First-principles data

* reaction Ti(Cp)* → Ti* + (Cp)* on Si/Ti-terminated C54-TiSi2(131) (axes a < b < c): RPBE//rev-vdW-DF2 (remark: this method puts whole depositions too far uphill) reaction energy with each species adsorbed separately 0.89 eV
* amorphous oxide with a metal composition of In:Ga:Zn = 4:1:1, O atom (neighbours Ga at 1.90 Å (which has 4 O), In at 2.15 Å (5 O), In at 2.26 Å (5 O), In at 2.30 Å (6 O); 3.95 Å from the defect) at an O vacancy holding one H (charge +1; as H on metal; the missing O was bonded to 2 In, 1 Ga and 1 Zn; nearest metals In at 2.1 Å, Ga at 2.1 Å, In at 2.2 Å, Zn at 2.4 Å and Zn at 3.4 Å): HSE06 on r2SCAN geometries (remark: such values missed their lab check; a learned potential made the glass) nuclear quadrupole coupling constant C_Q of ¹⁷O -3.03 MHz, quadrupolar asymmetry parameter ηQ 0.69
* W(CO)6 adsorbed on Si0.5Ge0.5(100)-(2×1), with one H on each dimer atom, coverage 0.82 per nm², intact: RPBE-D3//r2SCAN+rVV10 (remark: not checked against measurements; one random arrangement of the alloy) energy of adsorption, negative when adsorption is favorable -0.43 eV
* a rearranged form of amorphous SiO2 with free OH, after adsorbing 0.7 HF per nm², 1.45 nm² cell: r2SCAN+rVV10 (remark: a rebuilt layer, which a real surface needn't reach; one patch of a glass that a learned potential made) q_Si from Bader analysis before modification, averaged over surface Si that will bond to 1 added F 3.32 e, mean Bader charge of surface Si bonded to 1 added F, after modification 3.37 e, mean d(Si–O) of intact back bonds, pre-modification, surface Si receiving 1 added F 1.641 angstrom, final mean length of surviving Si–O back bonds at surface Si coordinated by 1 added F 1.625 angstrom
* amorphous oxide with a metal composition of In:Ga:Zn = 1:3:2, O atom (bonded to 1 Ga and 2 Zn; 2.73 Å from the defect) at interstitial H (charge -1; as a hydroxyl; nearest metals Zn at 2.3 Å, Ga at 2.4 Å, Ga at 2.4 Å, In at 2.8 Å and In at 3.2 Å): r2SCAN meta-GGA (remark: not checked against measurements; a learned potential made the glass; metals trap two of the electrons, and in HSE06 such forms are almost never as stable as charge +1; includes a lasting rearrangement of the glass; without the cell's charged background, about 0.2 eV higher per unit of positive charge; with the core hole its sign may differ) initial-state ΔBE(O 1s) vs. the O mean in the defect-free film -0.45 eV, O 1s BE shift (initial state only, same atom, defective minus pristine) 0.19 eV
* orthorhombic HfO₂ (space group Pca2₁, no. 29), oxygen divacancy (Vac_O–Vac_O), charge +1, spin 1/2, on the O site with 3 Hf at a mean 2.10 Å and the O site with 4 Hf at a mean 2.18 Å, about C1 symmetry, nucleus: Hf with 6 O at 2.03 to 2.20 Å, 5.12 Å from the atom with the most spin: r2SCAN on HSE06 geometries (remark: hardly checked against measurements for such a metal; the electron may be partly the host's own; the orbital term is left out, and may be large; the isotropic part lacks core polarization) Hf-177 isotropic HFCC 16.9 MHz, ¹⁷⁷Hf anisotropic hyperfine parameter b (A∥ = a + 2b) 1.39 MHz
* Mo(110), with half a layer of O in threefold hollows (2×1), C atom (bonded to 3 H and Al; one of 2 alike) of intact adsorbed AlMe2Cl, coverage 0.89 per nm²: r2SCAN ΔSCF on r2SCAN+rVV10 geometries (remark: its lab check passed, but had no case like this; at best metastable, as a reacted form is lower) carbon 1s electron binding energy below the Fermi level after calibration against a single experimental peak 283.29 eV
* diamond-cubic Ge (space group Fd-3m, no. 227), pair made of substitutional B and an interstitial F atom (B_Ge–Fᵢ), lowest-energy structure taken separately for each charge: HSE06 hybrid DFT (remark: the pair may not be bound) (2-/0) thermodynamic transition level above the valence band edge 0.68 eV, pressure coefficient of the (0/-2) transition level relative to the valence band maximum -35 meV/GPa, pressure coefficient of the (0/-2) transition level relative to the conduction band, as depth below the CBM 87 meV/GPa